DFT results

Na4BrCl3 (Pm-3m); PET-MAD-S 1.6 (machine-learned potential); alloy formation enthalpy from the Fm3̄m parent compounds NaBr and NaCl: 10.55 meV per atom